Computed values

[SevenNet-0 (machine-learned potential)] Mg6 S7 Zn1 (R-3m): volume = 17.6 Å³/atom